{"formula": "CaAuCuSi2", "sg": "I-4m2", "case": "on the lattice of CaNiCuSi2", "xc": "SOGGA11", "density of states within about 0.2 eV of the Fermi level [states/eV per atom]": 0.286}
{"formula": "CdPt3", "sg": "Cmmm", "xc": "r²SCAN-L", "density of states within about 0.2 eV of the Fermi level [states/eV per atom]": 0.811, "mean Fermi velocity [10⁵ m/s]": 4.569}
{"formula": "NbTiSi4", "sg": "Amm2", "xc": "WC", "density of states within about 0.2 eV of the Fermi level [states/eV per atom]": 0.440}
{"formula": "Si2V", "sg": "Fddd", "xc": "GGA-PBEsol", "density of states within about 0.2 eV of the Fermi level [states/eV per atom]": 0.491, "Drude plasma energy (mean over directions) [eV]": 3.225, "resistivity times mean free path, ρλ (mean over directions) [10⁻¹⁶ Ω m²]": 15.58, "energy relative to the P6422 structure [meV/atom]": 25.65, "lab value": "Si2V (P6222): plasma energy = 2.75 eV (optical)"}
{"formula": "SSiTe", "sg": "R-3m", "xc": "HSE06+D3(BJ)", "density of states within about 0.2 eV of the Fermi level [states/eV per atom]": 0.253}
{"formula": "CuGaRh2", "sg": "Fm-3m", "xc": "r²SCAN+SOC", "density of states within about 0.2 eV of the Fermi level [states/eV per atom]": 0.930, "mean Fermi velocity [10⁵ m/s]": 3.661}
{"formula": "Au2InPd", "sg": "Fm-3m", "xc": "optB86b-vdW", "density of states within about 0.2 eV of the Fermi level [states/eV per atom]": 0.338, "mean Fermi velocity [10⁵ m/s]": 11.31, "energy relative to the P4/mmm structure [meV/atom]": 60.61}
{"formula": "rock-salt HfC", "sg": "Fm-3m", "case": "+1.5% uniaxial strain along [110]", "xc": "revTPSS", "density of states within about 0.2 eV of the Fermi level [states/eV per atom]": 0.143, "energy relative to the unstrained cell [meV/atom]": 3.692, "uniaxial stress, positive in tension [GPa]": 6.457}
{"formula": "Au2NbTa", "sg": "P4/mmm", "case": "lattice fixed to that of TaNbPd2", "xc": "HSE12s", "density of states within about 0.2 eV of the Fermi level [states/eV per atom]": 0.525}
{"formula": "Al2SrZn2", "sg": "P4/mmm", "xc": "HSE", "density of states within about 0.2 eV of the Fermi level [states/eV per atom]": 0.262, "shear modulus (Hill average) [GPa]": 46.48, "Young's modulus (Hill average) [GPa]": 109.6, "elastic constant C11 [GPa]": 126.6, "elastic constant C12 [GPa]": 5.21, "elastic constant C13 [GPa]": 37.64}
{"formula": "InPt5", "sg": "P-62m", "case": "biaxial ε∥ = +1.6%, (0001) plane", "xc": "r²SCAN", "density of states within about 0.2 eV of the Fermi level [states/eV per atom]": 1.001, "energy relative to the unstrained cell [meV/atom]": 5.734, "mean in-plane stress, positive in tension [GPa]": 3.532}
{"formula": "Co2Fe2NiPt", "sg": "P4/mmm", "xc": "HLE17", "density of states within about 0.2 eV of the Fermi level [states/eV per atom]": 0.731, "spin polarisation near the Fermi level [%]": -72.16, "largest spin moment on one atom [μB]": 2.950}